Simulation summary

## KBaI2Br (space group Pmmm), 1.5 GPa, relaxed from P21/m
BLYP+D3 results
enthalpy relative to the Pmmm phase: -155.2 meV/atom